Relaxed structures from a DFT study of the reaction BH2* → BH* + H* (decomposition of an adsorbed fragment; the group's H moves to a surface Si atom that is three or more bonds from its site, and its B atom bonds to a surface Si atom that is two bonds from its site) at the two atoms of one dimer (Si-BH2 and Si-H) on otherwise clean Si0.5Ge0.5(001)-2×1, strained to the lattice of Si (−2.0%)

They can include metastable forms and reference structures, such as a clean host or a free molecule. Learned potentials proposed many of the starting structures, and made any amorphous part.

A slab (BGe55H35Si57), relaxed in r2SCAN+rVV10 with the first 64 atoms held:
148
Lattice="15.3748 0 0 0 15.3748 0 0 0 22.5" pbc="T T F"
H 1.922 0.803 6.033
H 5.766 0.766 6
H 9.609 0.803 6.033
H 13.453 0.766 6
H 1.922 3.04 6.033
H 9.609 3.04 6.033
H 5.766 3.078 6
H 13.453 3.078 6
H 1.922 4.647 6.033
H 5.766 4.647 6.033
H 9.609 4.61 6
H 13.453 4.61 6
H 1.922 6.884 6.033
H 5.766 6.884 6.033
H 9.609 6.922 6
H 13.453 6.922 6
H 1.922 8.453 6
H 5.766 8.453 6
H 9.609 8.453 6
H 13.453 8.491 6.033
H 13.453 10.728 6.033
H 1.922 10.765 6
H 5.766 10.765 6
H 9.609 10.765 6
H 1.922 12.335 6.033
H 5.766 12.335 6.033
H 9.609 12.297 6
H 13.453 12.335 6.033
H 1.922 14.571 6.033
H 5.766 14.571 6.033
H 9.609 14.609 6
H 13.453 14.571 6.033
Si 1.922 1.922 7.018
Ge 5.766 1.922 7.018
Si 9.609 1.922 7.018
Ge 13.453 1.922 7.018
Si 1.922 5.766 7.018
Si 5.766 5.766 7.018
Ge 9.609 5.766 7.018
Ge 13.453 5.766 7.018
Ge 1.922 9.609 7.018
Ge 5.766 9.609 7.018
Ge 9.609 9.609 7.018
Si 13.453 9.609 7.018
Si 1.922 13.453 7.018
Si 5.766 13.453 7.018
Ge 9.609 13.453 7.018
Si 13.453 13.453 7.018
Si 0 1.922 8.424
Ge 3.844 1.922 8.424
Si 7.687 1.922 8.424
Ge 11.531 1.922 8.424
Ge 0 5.766 8.424
Si 3.844 5.766 8.424
Ge 7.687 5.766 8.424
Ge 11.531 5.766 8.424
Ge 0 9.609 8.424
Si 3.844 9.609 8.424
Si 7.687 9.609 8.424
Si 11.531 9.609 8.424
Ge 0 13.453 8.424
Ge 3.844 13.453 8.424
Si 7.687 13.453 8.424
Si 11.531 13.453 8.424
Si 15.321 0.028 9.811
Ge 7.657 3.819 9.842
Ge 15.318 3.816 9.849
Si 3.893 3.872 9.795
Si 11.568 3.851 9.847
Ge 3.834 7.678 9.809
Ge 11.564 7.712 9.83
Si 15.369 7.684 9.812
Ge 3.855 11.51 9.817
Si 7.698 11.53 9.768
Si 11.557 11.541 9.775
Si 15.358 11.538 9.817
Si 7.675 15.373 9.795
Ge 7.683 7.71 9.85
Ge 11.541 15.338 9.872
Ge 3.844 15.369 9.885
Si 1.849 0.026 11.148
Ge 1.972 3.812 11.143
Si 1.884 7.712 11.14
Si 1.899 11.513 11.118
Si 9.624 11.555 11.082
Ge 9.623 3.826 11.209
Si 9.639 7.711 11.168
Ge 5.809 11.537 11.249
Si 9.55 15.34 11.181
Si 13.475 0.009 11.298
Si 13.42 3.825 11.311
Ge 5.741 3.853 11.341
Ge 5.738 7.656 11.319
Ge 13.505 7.71 11.292
Ge 13.459 11.568 11.277
Ge 5.811 15.357 11.337
Si 9.71 9.652 12.411
Si 1.92 1.894 12.524
Si 9.588 1.864 12.537
Ge 1.918 5.786 12.536
Si 1.93 9.626 12.461
Ge 1.892 13.444 12.498
Si 9.57 13.412 12.51
Ge 9.559 5.819 12.599
Si 13.427 1.922 12.689
Ge 5.72 9.616 12.715
Si 13.549 9.636 12.697
Si 13.467 13.5 12.728
Ge 5.724 1.912 12.821
Ge 13.5 5.75 12.764
Ge 5.78 13.406 12.824
Ge 5.79 5.773 12.873
Si 7.844 9.604 13.759
Ge 11.532 9.613 13.942
Ge 0.033 1.875 14.033
Si 0.132 9.556 13.988
Si 3.7 9.696 14.026
Ge 11.425 13.559 14.008
Ge 11.454 1.824 14.058
Si 3.685 1.99 14.082
Ge 11.492 5.826 14.145
Si 0.095 5.929 14.123
Si 3.729 13.262 14.082
Si 7.801 13.269 14.142
Si 0.03 13.584 14.079
Ge 7.783 1.981 14.151
Ge 3.759 5.626 14.219
Ge 7.795 5.802 14.308
Si 0.943 3.9 14.844
Si 2.81 7.692 14.809
Si 0.951 11.583 14.776
Si 10.529 3.828 14.89
Ge 2.853 15.304 14.885
Si 8.721 15.297 14.891
Si 10.842 7.799 15.295
Si 8.516 11.335 15.343
Ge 10.925 11.539 15.254
Si 8.47 7.918 15.36
Si 0.583 7.784 15.522
Ge 0.473 0.011 15.689
Ge 3.224 11.472 15.662
Ge 11.009 15.352 15.701
Ge 3.198 3.738 15.75
Ge 8.293 3.823 15.815
B 7.627 9.649 15.894
H 6.437 9.666 16.047
H 11.439 7.875 16.659
H 11.519 11.503 16.671

A slab (BGe55H35Si57), relaxed in r2SCAN+rVV10 with the first 64 atoms held:
148
Lattice="15.3748 0 0 0 15.3748 0 0 0 22.5" pbc="T T F"
H 1.922 0.803 6.033
H 5.766 0.766 6
H 9.609 0.803 6.033
H 13.453 0.766 6
H 1.922 3.04 6.033
H 9.609 3.04 6.033
H 5.766 3.078 6
H 13.453 3.078 6
H 1.922 4.647 6.033
H 5.766 4.647 6.033
H 9.609 4.61 6
H 13.453 4.61 6
H 1.922 6.884 6.033
H 5.766 6.884 6.033
H 9.609 6.922 6
H 13.453 6.922 6
H 1.922 8.453 6
H 5.766 8.453 6
H 9.609 8.453 6
H 13.453 8.491 6.033
H 13.453 10.728 6.033
H 1.922 10.765 6
H 5.766 10.765 6
H 9.609 10.765 6
H 1.922 12.335 6.033
H 5.766 12.335 6.033
H 9.609 12.297 6
H 13.453 12.335 6.033
H 1.922 14.571 6.033
H 5.766 14.571 6.033
H 9.609 14.609 6
H 13.453 14.571 6.033
Si 1.922 1.922 7.018
Ge 5.766 1.922 7.018
Si 9.609 1.922 7.018
Ge 13.453 1.922 7.018
Si 1.922 5.766 7.018
Si 5.766 5.766 7.018
Ge 9.609 5.766 7.018
Ge 13.453 5.766 7.018
Ge 1.922 9.609 7.018
Ge 5.766 9.609 7.018
Ge 9.609 9.609 7.018
Si 13.453 9.609 7.018
Si 1.922 13.453 7.018
Si 5.766 13.453 7.018
Ge 9.609 13.453 7.018
Si 13.453 13.453 7.018
Si 0 1.922 8.424
Ge 3.844 1.922 8.424
Si 7.687 1.922 8.424
Ge 11.531 1.922 8.424
Ge 0 5.766 8.424
Si 3.844 5.766 8.424
Ge 7.687 5.766 8.424
Ge 11.531 5.766 8.424
Ge 0 9.609 8.424
Si 3.844 9.609 8.424
Si 7.687 9.609 8.424
Si 11.531 9.609 8.424
Ge 0 13.453 8.424
Ge 3.844 13.453 8.424
Si 7.687 13.453 8.424
Si 11.531 13.453 8.424
Si 7.669 0 9.787
Si 15.319 0.029 9.807
Ge 7.651 3.819 9.836
Si 11.565 3.848 9.842
Ge 15.313 3.814 9.845
Si 3.876 3.868 9.783
Ge 3.853 7.688 9.825
Ge 11.571 7.709 9.828
Si 15.369 7.688 9.819
Ge 3.874 11.501 9.83
Si 7.701 11.527 9.775
Si 11.567 11.543 9.771
Si 15.36 11.534 9.824
Ge 7.686 7.712 9.856
Ge 11.54 15.34 9.867
Ge 3.83 15.373 9.876
Si 1.842 0.026 11.149
Ge 1.962 3.813 11.141
Si 1.89 7.717 11.142
Si 1.907 11.508 11.121
Si 9.637 11.553 11.073
Ge 9.62 3.82 11.197
Si 9.649 7.708 11.164
Si 9.546 15.343 11.165
Si 13.473 0.011 11.291
Ge 5.72 3.842 11.311
Si 13.415 3.822 11.306
Ge 13.5 7.718 11.305
Ge 5.828 11.502 11.287
Ge 13.456 11.558 11.29
Ge 5.794 15.37 11.312
Ge 5.759 7.697 11.358
Si 9.747 9.651 12.394
Si 1.911 1.895 12.522
Si 9.582 1.861 12.529
Ge 1.906 5.787 12.532
Si 1.938 9.625 12.472
Ge 1.883 13.443 12.496
Si 9.573 13.419 12.487
Ge 9.559 5.808 12.584
Si 13.421 1.921 12.686
Si 13.514 9.635 12.738
Si 13.466 13.505 12.717
Ge 5.71 1.914 12.807
Ge 13.497 5.745 12.755
Ge 5.746 5.756 12.823
Ge 5.794 9.621 12.85
Ge 5.742 13.425 12.783
Si 7.984 9.619 13.863
Ge 0.025 1.873 14.033
Si 0.127 9.552 13.993
Ge 11.496 9.613 14.017
Ge 11.426 13.585 13.989
Ge 11.445 1.825 14.053
Si 3.678 1.998 14.077
Ge 7.767 1.991 14.135
Ge 11.496 5.813 14.139
Si 0.087 5.926 14.119
Si 3.7 9.702 14.058
Si 3.718 13.272 14.079
Si 7.761 13.329 14.063
Si 0.023 13.583 14.075
Ge 3.744 5.631 14.21
Ge 7.738 5.734 14.225
Si 0.938 3.898 14.842
Si 2.801 7.696 14.821
Si 0.942 11.582 14.78
Si 10.514 3.826 14.872
Ge 2.846 15.313 14.881
Si 8.705 15.316 14.866
Si 10.78 7.734 15.317
Ge 10.893 11.61 15.27
Si 8.388 7.785 15.35
Si 8.462 11.475 15.361
Si 0.573 7.777 15.524
Ge 0.466 0.009 15.687
Ge 3.195 3.744 15.748
Ge 3.213 11.491 15.673
Ge 10.99 15.358 15.699
Ge 8.271 3.824 15.799
B 8.167 9.641 16.002
H 9.309 9.65 16.395
H 11.348 7.813 16.694
H 11.478 11.585 16.691

A slab (BGe55H37Si57), relaxed in r2SCAN+rVV10 with the first 64 atoms held:
150
Lattice="15.3748 0 0 0 15.3748 0 0 0 22.5" pbc="T T F"
H 1.922 0.803 6.033
H 5.766 0.766 6
H 9.609 0.803 6.033
H 13.453 0.766 6
H 1.922 3.04 6.033
H 9.609 3.04 6.033
H 5.766 3.078 6
H 13.453 3.078 6
H 1.922 4.647 6.033
H 5.766 4.647 6.033
H 9.609 4.61 6
H 13.453 4.61 6
H 1.922 6.884 6.033
H 5.766 6.884 6.033
H 9.609 6.921 6
H 13.453 6.921 6
H 1.922 8.453 6
H 5.766 8.453 6
H 9.609 8.453 6
H 13.453 8.491 6.033
H 13.453 10.728 6.033
H 1.922 10.765 6
H 5.766 10.765 6
H 9.609 10.765 6
H 1.922 12.335 6.033
H 5.766 12.335 6.033
H 9.609 12.297 6
H 13.453 12.335 6.033
H 1.922 14.571 6.033
H 5.766 14.571 6.033
H 9.609 14.609 6
H 13.453 14.571 6.033
Si 1.922 1.922 7.018
Ge 5.766 1.922 7.018
Si 9.609 1.922 7.018
Ge 13.453 1.922 7.018
Si 1.922 5.766 7.018
Si 5.766 5.766 7.018
Ge 9.609 5.766 7.018
Ge 13.453 5.766 7.018
Ge 1.922 9.609 7.018
Ge 5.766 9.609 7.018
Ge 9.609 9.609 7.018
Si 13.453 9.609 7.018
Si 1.922 13.453 7.018
Si 5.766 13.453 7.018
Ge 9.609 13.453 7.018
Si 13.453 13.453 7.018
Si 0 1.922 8.424
Ge 3.844 1.922 8.424
Si 7.687 1.922 8.424
Ge 11.531 1.922 8.424
Ge 0 5.766 8.424
Si 3.844 5.766 8.424
Ge 7.687 5.766 8.424
Ge 11.531 5.766 8.424
Ge 0 9.609 8.424
Si 3.844 9.609 8.424
Si 7.687 9.609 8.424
Si 11.531 9.609 8.424
Ge 0 13.453 8.424
Ge 3.844 13.453 8.424
Si 7.687 13.453 8.424
Si 11.531 13.453 8.424
Si 7.676 -0.002 9.794
Si 15.322 0.029 9.811
Ge 7.652 3.819 9.841
Si 11.56 3.848 9.845
Ge 15.314 3.812 9.845
Si 3.884 3.872 9.8
Si 0 7.686 9.805
Ge 3.85 7.68 9.802
Ge 7.685 7.711 9.849
Ge 11.563 7.712 9.829
Ge 3.852 11.509 9.82
Si 7.698 11.53 9.768
Si 11.553 11.542 9.773
Si 15.364 11.537 9.82
Ge 11.543 15.337 9.874
Ge 3.843 15.37 9.888
Si 1.896 7.713 11.119
Si 1.9 11.502 11.136
Si 9.623 11.556 11.083
Si 1.847 0.032 11.154
Ge 1.955 3.816 11.151
Ge 9.618 3.827 11.209
Si 9.64 7.712 11.167
Ge 5.809 11.537 11.249
Si 9.551 15.34 11.181
Si 13.478 0.005 11.302
Si 13.415 3.813 11.302
Ge 5.737 3.863 11.341
Ge 5.746 7.66 11.325
Ge 13.511 7.708 11.281
Ge 13.457 11.572 11.268
Ge 5.813 15.363 11.339
Si 9.711 9.652 12.411
Si 1.919 1.898 12.541
Si 9.588 1.865 12.537
Ge 1.956 5.799 12.503
Si 1.971 9.604 12.465
Ge 1.899 13.448 12.499
Si 9.573 13.412 12.513
Ge 9.558 5.821 12.599
Si 13.429 1.917 12.696
Ge 13.488 5.742 12.74
Ge 5.716 9.625 12.722
Si 13.537 9.638 12.68
Si 13.473 13.493 12.731
Ge 5.728 1.921 12.821
Ge 5.787 13.41 12.821
Ge 5.781 5.775 12.878
Si 7.845 9.609 13.758
Ge 11.532 9.614 13.942
Si 0.132 9.605 13.95
Si 3.703 9.679 14.046
Ge 11.431 13.558 14.009
Ge 0.026 1.836 14.062
Ge 11.453 1.819 14.06
Si 3.695 2.018 14.091
Si 0.111 5.825 14.051
Ge 11.494 5.82 14.142
Si 3.738 13.299 14.079
Si 7.805 13.267 14.146
Si 0.039 13.566 14.082
Ge 7.785 1.986 14.154
Ge 3.72 5.715 14.169
Ge 7.793 5.806 14.305
Si 1.005 3.835 14.843
Si 1.011 11.591 14.783
Si 10.528 3.824 14.893
Ge 2.864 15.333 14.895
Si 8.721 15.298 14.89
Si 0.757 7.745 15.253
Si 3.156 7.754 15.276
Si 10.846 7.795 15.29
Si 8.52 11.333 15.346
Ge 10.928 11.541 15.257
Si 8.474 7.92 15.357
Ge 3.276 11.493 15.643
Ge 3.254 3.801 15.72
Ge 11.009 15.349 15.702
Ge 0.481 15.354 15.701
Ge 8.295 3.83 15.815
B 7.631 9.648 15.895
H 6.44 9.663 16.045
H 0.144 7.789 16.612
H 3.634 7.829 16.688
H 11.447 7.871 16.654
H 11.526 11.503 16.671

A slab (BGe55H35Si57), relaxed in r2SCAN+rVV10 with the first 64 atoms held:
148
Lattice="15.3748 0 0 0 15.3748 0 0 0 22.5" pbc="T T F"
H 1.922 0.803 6.033
H 5.766 0.766 6
H 9.609 0.803 6.033
H 13.453 0.766 6
H 1.922 3.04 6.033
H 9.609 3.04 6.033
H 5.766 3.078 6
H 13.453 3.078 6
H 1.922 4.647 6.033
H 5.766 4.647 6.033
H 9.609 4.61 6
H 13.453 4.61 6
H 1.922 6.884 6.033
H 5.766 6.884 6.033
H 9.609 6.921 6
H 13.453 6.921 6
H 1.922 8.453 6
H 5.766 8.453 6
H 9.609 8.453 6
H 13.453 8.491 6.033
H 13.453 10.728 6.033
H 1.922 10.765 6
H 5.766 10.765 6
H 9.609 10.765 6
H 1.922 12.335 6.033
H 5.766 12.335 6.033
H 9.609 12.297 6
H 13.453 12.335 6.033
H 1.922 14.571 6.033
H 5.766 14.571 6.033
H 9.609 14.609 6
H 13.453 14.571 6.033
Si 1.922 1.922 7.018
Ge 5.766 1.922 7.018
Si 9.609 1.922 7.018
Ge 13.453 1.922 7.018
Si 1.922 5.766 7.018
Si 5.766 5.766 7.018
Ge 9.609 5.766 7.018
Ge 13.453 5.766 7.018
Ge 1.922 9.609 7.018
Ge 5.766 9.609 7.018
Ge 9.609 9.609 7.018
Si 13.453 9.609 7.018
Si 1.922 13.453 7.018
Si 5.766 13.453 7.018
Ge 9.609 13.453 7.018
Si 13.453 13.453 7.018
Si 0 1.922 8.424
Ge 3.844 1.922 8.424
Si 7.687 1.922 8.424
Ge 11.531 1.922 8.424
Ge 0 5.766 8.424
Si 3.844 5.766 8.424
Ge 7.687 5.766 8.424
Ge 11.531 5.766 8.424
Ge 0 9.609 8.424
Si 3.844 9.609 8.424
Si 7.687 9.609 8.424
Si 11.531 9.609 8.424
Ge 0 13.453 8.424
Ge 3.844 13.453 8.424
Si 7.687 13.453 8.424
Si 11.531 13.453 8.424
Si 15.325 0.029 9.81
Ge 7.65 3.819 9.839
Si 11.56 3.848 9.844
Ge 15.316 3.812 9.845
Si 3.884 3.872 9.799
Si 0 7.686 9.805
Ge 3.842 7.679 9.805
Ge 7.681 7.711 9.849
Ge 11.561 7.712 9.829
Ge 3.854 11.508 9.82
Si 7.7 11.531 9.771
Si 11.554 11.542 9.774
Si 15.366 11.536 9.821
Si 7.677 15.373 9.794
Ge 11.543 15.337 9.875
Ge 3.846 15.37 9.885
Si 1.89 7.708 11.129
Si 1.902 11.496 11.136
Si 9.627 11.557 11.09
Si 1.851 0.025 11.15
Ge 1.957 3.809 11.153
Ge 9.617 3.826 11.206
Si 9.637 7.712 11.168
Si 9.552 15.336 11.183
Si 13.48 0.009 11.298
Si 13.415 3.814 11.299
Ge 5.736 3.862 11.34
Ge 5.74 7.658 11.322
Ge 13.51 7.71 11.279
Ge 5.81 11.538 11.25
Ge 13.458 11.575 11.268
Ge 5.814 15.362 11.336
Si 9.706 9.652 12.416
Si 1.919 1.888 12.537
Si 9.587 1.864 12.533
Ge 1.957 5.793 12.515
Si 1.97 9.601 12.475
Ge 1.9 13.442 12.496
Si 9.571 13.408 12.526
Ge 9.556 5.819 12.595
Si 13.431 1.921 12.693
Ge 13.482 5.745 12.737
Ge 5.712 9.622 12.718
Si 13.533 9.639 12.678
Si 13.48 13.499 12.727
Ge 5.725 1.919 12.819
Ge 5.788 13.413 12.822
Ge 5.78 5.774 12.877
Si 7.835 9.603 13.754
Ge 11.535 9.619 13.947
Si 0.12 9.616 13.956
Si 3.707 9.685 14.048
Ge 11.445 13.578 14.014
Ge 0.03 1.844 14.054
Ge 11.453 1.829 14.051
Si 3.693 2.021 14.091
Ge 7.784 1.983 14.15
Si 0.095 5.827 14.063
Ge 11.491 5.826 14.139
Si 3.737 13.3 14.076
Si 0.043 13.575 14.08
Ge 3.726 5.71 14.177
Si 7.8 13.266 14.155
Ge 7.791 5.806 14.301
Si 0.998 3.844 14.849
Si 1.007 11.599 14.785
Si 10.527 3.831 14.886
Ge 2.862 15.336 14.891
Si 8.72 15.299 14.89
Si 0.778 7.75 15.204
Si 3.17 7.755 15.275
Si 10.844 7.798 15.29
Si 8.523 11.327 15.34
Ge 10.931 11.553 15.262
Si 8.471 7.918 15.353
Ge 3.273 11.498 15.645
Ge 3.25 3.798 15.725
Ge 0.479 15.363 15.7
Ge 11.009 15.368 15.7
Ge 8.294 3.828 15.811
B 7.627 9.647 15.887
H 6.439 9.663 16.051
H 3.64 7.829 16.689
H 11.44 7.865 16.655
